DFT results

ScInSe2Te, sheet by r²SCAN (remark: doubtful) → electron affinity (EA) 5.40 eV
HfSe2, sheet by HSE06 → electron affinity (EA) 4.81 eV
WMoO6, two-dimensional (2D) nanosheet, strained -2% along both in-plane axes by rVV10 (remark: doubtful) → electron affinity (EA) 7.80 eV
GaSe, sheet by r2SCAN+rVV10 → electron affinity (EA) 3.53 eV
WMoS3Se, two-dimensional (2D) nanosheet by PBE (remark: doubtful) → electron affinity (EA) 4.16 eV
WMoSe4, two-dimensional (2D) nanosheet by r²SCAN → electron affinity (EA) 3.73 eV
WMoS4, sheet, +3% uniaxial strain in its plane, at right angles to a shortest lattice vector, other dimensions held by HSE03 → electron affinity (EA) 4.16 eV
TiS2, two-dimensional (2D) nanosheet, at the lattice parameters of TiSe2 by PBE → electron affinity (EA) 5.69 eV
SnPbSSe, two-dimensional (2D) nanosheet by AM05 (remark: doubtful) → electron affinity (EA) 2.77 eV
SnGeS2, sheet by r²SCAN → electron affinity (EA) 3.77 eV
SnO, two-dimensional (2D) nanosheet, uniaxial ε = +2% along the shortest lattice translation by PBE → electron affinity (EA) 2.32 eV
WSTe, two-dimensional (2D) nanosheet by PW91+SOC (remark: doubtful) → electron affinity (EA) 3.19 eV
PbSe, sheet, on the lattice of SnSe by HSE06 → electron affinity (EA) 2.83 eV
WAsBr, sheet, +1% biaxial strain in its plane by PBEsol (remark: doubtful) → electron affinity (EA) 5.11 eV
In2SeS, two-dimensional (2D) nanosheet, strained -1.2% along both in-plane axes by PBEsol (remark: doubtful) → electron affinity (EA) 4.41 eV
W2S3Se, two-dimensional (2D) nanosheet, -1% in-plane uniaxial strain perpendicular to the shortest lattice vector by HSE06 (remark: doubtful) → electron affinity (EA) 3.20 eV